First-principles data

## HfNb2Sb (Cmcm), (001) surface, 3.6 Å film
PET-MAD-S 1.6 (machine-learned potential) results
surface energy: 1.94 J/m2

## Fe2Ge (P-62m), (10-10) surface, 22.8 Å film
PBEsol results
surface energy: 2.12 J/m2

## Ti2Au2C (R-3m), (11-20) surface, 10.6 Å film
PET-OMAD-S (machine-learned potential) results
surface energy: 2.02 J/m2

## BrHK2O (#11), (010) surface, 6.3 Å thick film
MACE-MPA-0 (machine-learned potential) results
surface energy: 0.29 J/m2

## intermetallic Nb2V3Al (#194), (10-10) surface, 12.7 Å thick film
HSE06 results
remark: doubtful: it includes the strain energy of another functional's geometry
surface energy: 2.53 J/m2

## intermetallic TiNi2Ga (#123), (110) surface, 4.3 Å thick film
HSE12+SOC results
remark: doubtful: it includes the strain energy of another functional's geometry
surface energy: 1.47 J/m2

## gallium vanadium oxide Ga2V2O7 (#12), (110) surface, 4.9 Å thick film
HSE06 results
remark: doubtful: it includes the strain energy of another functional's geometry
surface energy: 0.61 J/m2

## intermetallic MgInAl (#129), (100) surface, 7.7 Å thick film
HSE12s results
remark: doubtful: it includes the strain energy of another functional's geometry
surface energy: 0.64 J/m2

## intermetallic MgLa3Al2 (#164), (10-10) surface, 9.3 Å thick film
SOGGA results
remark: doubtful: it includes the strain energy of another functional's geometry
surface energy: 1.06 J/m2

## Cd3Hg2STe4 (R3m), (11-20) surface, 9.0 Å film
HSE06 results
surface energy: 0.16 J/m2

## Ti5Zn4Al (P4/mmm), (101) surface, 8.3 Å film
HISS results
remark: doubtful: it includes the strain energy of another functional's geometry
surface energy: 2.06 J/m2

## intermetallic WCo5Al4 (#123), (110) surface, 7.8 Å thick film
r²SCAN results
surface energy: 2.65 J/m2

## strontium tin germanide SrSn2Ge2 (#164), (10-11) surface, 10.6 Å thick film
HSE12s+SOC results
remark: doubtful: it includes the strain energy of another functional's geometry
surface energy: 0.44 J/m2

## rhodium molybdenum oxide Rh2MoO6 (#136), (001) surface, 18.0 Å thick film
PET-OMat-S (machine-learned potential) results
surface energy: 1.53 J/m2

## AgIn4 (I4/mmm), (110) surface, 9.3 Å film
r2SCAN+D4 results
remark: doubtful: it includes the strain energy of another functional's geometry
surface energy: 0.54 J/m2

## CdSe4TeZn4 (#44), (010) surface, 8.2 Å thick film
MACE-MPA-0+D3(BJ) (machine-learned potential) results
surface energy: 0.48 J/m2

## AlSbTe3 (#2), (100) surface, 8.1 Å thick film
N12-SX results
remark: doubtful: it includes the strain energy of another functional's geometry
surface energy: 0.03 J/m2

## yttrium indium carbide Y6In2C (#225), (111) surface, 16.8 Å thick film
r²SCAN results
surface energy: 1.03 J/m2

## magnesium scandium gold silicide MgScAu2Si2 (#187), (11-20) surface, 6.3 Å thick film
HSE06 results
remark: doubtful: it includes the strain energy of another functional's geometry
surface energy: 1.36 J/m2

## Mg2ZnN2 (I4/mmm), (100) surface, 9.4 Å film
HISS results
remark: doubtful: it includes the strain energy of another functional's geometry
surface energy: 1.81 J/m2

## Sr3Bi2 (R-3c), (10-11) surface, 10.4 Å film
HSE06 results
surface energy: 0.49 J/m2

## ZnAl4As4Se (R3m), (11-20) surface, 8.0 Å film
vdW-DF3-opt2 results
remark: doubtful: it includes the strain energy of another functional's geometry
surface energy: 0.80 J/m2

## La5Sn2Ge (Pbam), (010) surface, 6.3 Å film
vdW-DF2 results
remark: doubtful: it includes the strain energy of another functional's geometry
surface energy: 0.92 J/m2

## cesium indium bromide CsInBr3 (#225), (110) surface, 8.0 Å thick film
PET-OMat-S (machine-learned potential) results
surface energy: 0.07 J/m2